Simulation summary

DFT-r2SCAN run on wurtzite aluminum nitride (P6₃mc, #186), Al vacancy (VAl), overall spin moment 3 μB when the defect charge is 0, 2 μB when it is -1 (remark: such values missed their lab check) finished: emission linewidth at 0 K for electron capture by the 0 charge state = 0.41 eV, emission FWHM at 0 K for hole capture in charge state -1 = 0.48 eV